Calculated properties

orthorhombic Cd$_2$Hg$_2$SeTe$_3$ (Pmm2) / rev-vdW-DF2 / shear modulus (VRH average) 11.27 GPa / Young's modulus (Voigt–Reuss–Hill average) 30.75 GPa / Hill-averaged Poisson ratio 0.364 / aggregate compressional wave velocity V$_P$ 2.860 km s⁻¹ / v$_t$ (polycrystal) 1.322 km s⁻¹ / Debye characteristic temperature from elastic data 135.5 K
tetragonal LaAgW$_2$O$_8$ (I-4) / PBEsol / shear modulus (VRH average) 21.46 GPa / Young's modulus (Voigt–Reuss–Hill average) 59.13 GPa / stiffness matrix element C11 123.9 GPa / stiffness matrix element C12 73.96 GPa / stiffness matrix element C13 56.17 GPa / stiffness matrix element C33 111.1 GPa
tetragonal CuGaSe$_2$ (P4$_2$/m) / PBEsol / shear modulus (VRH average) 4.14 GPa / Young's modulus (Voigt–Reuss–Hill average) 10.98 GPa / stiffness matrix element C11 14.98 GPa / stiffness matrix element C12 7.11 GPa / stiffness matrix element C13 2.83 GPa
ZnPbBiSb (Cc) / PET-MAD-S 1.6 (machine-learned potential) / shear modulus (VRH average) 17.41 GPa / Young's modulus (Voigt–Reuss–Hill average) 45.60 GPa / maximum phonon frequency at Γ (simulation cell) 205.4 cm-1 / Hill-averaged Poisson ratio 0.309 / aggregate compressional wave velocity V$_P$ 2.940 km s⁻¹ / v$_t$ (polycrystal) 1.544 km s⁻¹
rhombohedral LiTlO (R-3m) / vdW-DF3-opt1 / shear modulus (VRH average) 21.51 GPa / Young's modulus (Voigt–Reuss–Hill average) 53.70 GPa / stiffness matrix element C11 86.06 GPa / stiffness matrix element C12 31.57 GPa / stiffness matrix element C13 14.89 GPa
rhombohedral KBiSe$_2$ (R3m) / MACE-MPA-0+D3(BJ) (machine-learned potential) / shear modulus (VRH average) 17.63 GPa / Young's modulus (Voigt–Reuss–Hill average) 45.79 GPa / stiffness matrix element C11 60.99 GPa / stiffness matrix element C12 29.62 GPa / stiffness matrix element C13 24.00 GPa / stiffness matrix element C33 64.01 GPa
VNiAs (P-62m) / PBEsol / shear modulus (VRH average) 82.74 GPa / Young's modulus (Voigt–Reuss–Hill average) 218.3 GPa / stiffness matrix element C11 313.4 GPa / stiffness matrix element C12 127.9 GPa / stiffness matrix element C13 167.3 GPa / stiffness matrix element C33 261.7 GPa
cubic ZnRh$_2$ (Fd-3m) / PET-OMat-S (machine-learned potential) / shear modulus (VRH average) 43.02 GPa / Young's modulus (Voigt–Reuss–Hill average) 118.9 GPa / stiffness matrix element C11 196.5 GPa / stiffness matrix element C12 152.5 GPa / stiffness matrix element C44 67.22 GPa / Hill-averaged Poisson ratio 0.382
trigonal LaAu$_2$InO$_4$ (P-3m1) / PBEsol / shear modulus (VRH average) 18.53 GPa / Young's modulus (Voigt–Reuss–Hill average) 52.68 GPa / stiffness matrix element C11 134.4 GPa / stiffness matrix element C12 76.95 GPa / stiffness matrix element C13 96.66 GPa
tetragonal MoPt$_8$ (I4/mmm) / GFN1-xTB (tight binding) / shear modulus (VRH average) 16.20 GPa / Young's modulus (Voigt–Reuss–Hill average) 47.11 GPa / stiffness matrix element C11 192.2 GPa / stiffness matrix element C12 159.6 GPa / stiffness matrix element C13 162.1 GPa / stiffness matrix element C33 186.2 GPa
monoclinic Ge$_7$C (Pm) / MACE-MPA-0 (machine-learned potential) / shear modulus (VRH average) 34.71 GPa / Young's modulus (Voigt–Reuss–Hill average) 89.62 GPa / Hill-averaged Poisson ratio 0.291 / theoretical Vickers hardness (H$_v$, empirical model) 5.241 GPa / aggregate compressional wave velocity V$_P$ 4.695 km s⁻¹ / v$_t$ (polycrystal) 2.549 km s⁻¹
tetragonal BaRa$_2$PbF$_8$ (P4/mmm) / PET-MAD-S 1.6 (machine-learned potential) / shear modulus (VRH average) 23.44 GPa / Young's modulus (Voigt–Reuss–Hill average) 61.99 GPa / maximum phonon frequency at Γ (simulation cell) 284.1 cm-1 / enthalpy of mixing ΔH$_{mix}$ from the Pm-3m end members BaRa$_3$F$_8$ and BaPb$_3$F$_8$ -9.449 meV per atom / Hill-averaged Poisson ratio 0.322 / aggregate compressional wave velocity V$_P$ 3.722 km s⁻¹
La4SeS3At4 (Cm) / PET-MAD-S 1.6+D3(BJ) (machine-learned potential) / shear modulus (VRH average) 10.34 GPa / Young's modulus (Voigt–Reuss–Hill average) 26.61 GPa / maximum phonon frequency at Γ (simulation cell) 271.9 cm-1 / enthalpy of mixing ΔH$_{mix}$ from the R-3m end members LaSAt and LaSeAt 3.498 meV per atom / Hill-averaged Poisson ratio 0.287
orthorhombic Sn$_5$Si$_2$C (Cmm2) / MACE-MPA-0 (machine-learned potential) (remark: doubtful: it relaxed to a cell whose proportions differ from the given one's by over 8%) / shear modulus (VRH average) 8.28 GPa / Young's modulus (Voigt–Reuss–Hill average) 23.64 GPa / Hill-averaged Poisson ratio 0.429 / aggregate compressional wave velocity V$_P$ 3.511 km s⁻¹ / v$_t$ (polycrystal) 1.241 km s⁻¹ / Debye characteristic temperature from elastic data 142.5 K
monoclinic Ag$_2$HgSiSe$_3$Te (Cm) / PET-OMat-S (machine-learned potential) / shear modulus (VRH average) 14.45 GPa / Young's modulus (Voigt–Reuss–Hill average) 38.85 GPa / Hill-averaged Poisson ratio 0.345 / aggregate compressional wave velocity V$_P$ 3.193 km s⁻¹ / v$_t$ (polycrystal) 1.554 km s⁻¹ / Debye characteristic temperature from elastic data 171.1 K
SrCdAg5 (I-4m2) / PBEsol / shear modulus (VRH average) 23.73 GPa / Young's modulus (Voigt–Reuss–Hill average) 64.63 GPa / stiffness matrix element C11 106.0 GPa / stiffness matrix element C12 75.10 GPa / stiffness matrix element C13 49.98 GPa / stiffness matrix element C33 140.7 GPa
AlAg2InO4 (P-3m1) / PBEsol / shear modulus (VRH average) 39.83 GPa / Young's modulus (Voigt–Reuss–Hill average) 109.2 GPa / stiffness matrix element C11 200.2 GPa / stiffness matrix element C12 85.26 GPa / stiffness matrix element C13 88.91 GPa
tetragonal NiAg$_2$ (I4/mmm) / BEEF-vdW / shear modulus (VRH average) 31.52 GPa / Young's modulus (Voigt–Reuss–Hill average) 85.41 GPa / stiffness matrix element C11 140.6 GPa / stiffness matrix element C12 64.16 GPa / stiffness matrix element C13 90.61 GPa / stiffness matrix element C33 111.2 GPa
triclinic Na$_2$CdZn$_3$AlGaTe$_8$ (P1) / MACE-MPA-0 (machine-learned potential) / shear modulus (VRH average) 11.09 GPa / Young's modulus (Voigt–Reuss–Hill average) 29.61 GPa / Hill-averaged Poisson ratio 0.335 / aggregate compressional wave velocity V$_P$ 3.130 km s⁻¹ / v$_t$ (polycrystal) 1.558 km s⁻¹ / Debye characteristic temperature from elastic data 161.5 K
Th2As2Se (P-3m1) / LDA+SOC / shear modulus (VRH average) 18.43 GPa / Young's modulus (Voigt–Reuss–Hill average) 51.75 GPa / stiffness matrix element C11 108.2 GPa / stiffness matrix element C12 79.60 GPa / stiffness matrix element C13 77.50 GPa / stiffness matrix element C33 124.4 GPa
tetragonal HfZr$_3$Au$_2$ (P4mm) / PET-OMat-S (machine-learned potential) / shear modulus (VRH average) 44.05 GPa / Young's modulus (Voigt–Reuss–Hill average) 117.3 GPa / stiffness matrix element C11 174.0 GPa / stiffness matrix element C12 69.27 GPa / stiffness matrix element C13 103.9 GPa / stiffness matrix element C33 141.2 GPa
Ti6GaC (R-3) / MACE-MPA-0 (machine-learned potential) / shear modulus (VRH average) 41.76 GPa / Young's modulus (Voigt–Reuss–Hill average) 112.4 GPa / stiffness matrix element C11 199.1 GPa / stiffness matrix element C12 93.48 GPa / stiffness matrix element C13 76.66 GPa / stiffness matrix element C33 205.4 GPa
rhombohedral Lu$_2$SnSe (R-3m) / PET-OMat-S (machine-learned potential) / shear modulus (VRH average) 22.66 GPa / Young's modulus (Voigt–Reuss–Hill average) 60.70 GPa / stiffness matrix element C11 80.88 GPa / stiffness matrix element C12 50.43 GPa / stiffness matrix element C13 51.72 GPa / stiffness matrix element C33 102.3 GPa
hexagonal RbCuTe (P6$_3$/mmc) / PET-OMat-S+D3(BJ) (machine-learned potential) / shear modulus (VRH average) 20.29 GPa / Young's modulus (Voigt–Reuss–Hill average) 50.15 GPa / stiffness matrix element C11 79.75 GPa / stiffness matrix element C12 27.35 GPa / stiffness matrix element C13 13.38 GPa / stiffness matrix element C33 39.49 GPa
rhombohedral Ba$_3$PtAu$_2$Sb$_3$ (R32) / PET-OMat-S (machine-learned potential) / shear modulus (VRH average) 21.44 GPa / Young's modulus (Voigt–Reuss–Hill average) 56.27 GPa / stiffness matrix element C11 95.08 GPa / stiffness matrix element C12 49.49 GPa / stiffness matrix element C13 27.04 GPa / stiffness matrix element C33 67.19 GPa
GaAl4N2P3 (I-4m2) / PBEsol / shear modulus (VRH average) 58.63 GPa / Young's modulus (Voigt–Reuss–Hill average) 150.2 GPa / stiffness matrix element C11 208.6 GPa / stiffness matrix element C12 64.24 GPa / stiffness matrix element C13 90.75 GPa / stiffness matrix element C33 133.6 GPa
orthorhombic Sc$_2$Se$_3$ (Pnma) / SevenNet-l3i5 (machine-learned potential) / shear modulus (VRH average) 26.62 GPa / Young's modulus (Voigt–Reuss–Hill average) 70.84 GPa / Hill-averaged Poisson ratio 0.330 / aggregate compressional wave velocity V$_P$ 4.588 km s⁻¹ / v$_t$ (polycrystal) 2.309 km s⁻¹ / Debye characteristic temperature from elastic data 276.2 K
triclinic Hf$_2$TiSe$_4$S$_2$ (P-1) / rVV10 / shear modulus (VRH average) 23.49 GPa / Young's modulus (Voigt–Reuss–Hill average) 58.15 GPa / maximum phonon frequency at Γ (simulation cell) 297.9 cm-1 / enthalpy of mixing ΔH$_{mix}$ from the R-3 end members Hf$_2$TiSe$_6$ and Hf$_2$TiS$_6$ 1.385 meV per atom / Hill-averaged Poisson ratio 0.238
tetragonal Ga$_2$AlP$_2$As (I-4m2) / PET-OMAD-S (machine-learned potential) / shear modulus (VRH average) 42.06 GPa / Young's modulus (Voigt–Reuss–Hill average) 106.2 GPa / stiffness matrix element C11 138.8 GPa / stiffness matrix element C12 29.72 GPa / stiffness matrix element C13 56.12 GPa / stiffness matrix element C33 111.2 GPa
monoclinic CaInO$_2$I (C2/m) / MACE-MPA-0 (machine-learned potential) / shear modulus (VRH average) 20.09 GPa / Young's modulus (Voigt–Reuss–Hill average) 53.36 GPa / Hill-averaged Poisson ratio 0.328 / aggregate compressional wave velocity V$_P$ 4.010 km s⁻¹ / v$_t$ (polycrystal) 2.029 km s⁻¹ / Debye characteristic temperature from elastic data 244.1 K
tetragonal LiTl$_4$F$_5$ (I4/m) / SevenNet-0+D3(BJ) (machine-learned potential) / shear modulus (VRH average) 9.05 GPa / Young's modulus (Voigt–Reuss–Hill average) 23.51 GPa / stiffness matrix element C11 23.45 GPa / stiffness matrix element C12 12.67 GPa / stiffness matrix element C13 17.87 GPa / stiffness matrix element C33 45.29 GPa
cubic LiMgAs (F-43m) / PET-OMAD-S (machine-learned potential) / shear modulus (VRH average) 33.94 GPa / Young's modulus (Voigt–Reuss–Hill average) 83.44 GPa / stiffness matrix element C11 93.86 GPa / stiffness matrix element C12 30.13 GPa / stiffness matrix element C44 35.40 GPa / Hill-averaged Poisson ratio 0.229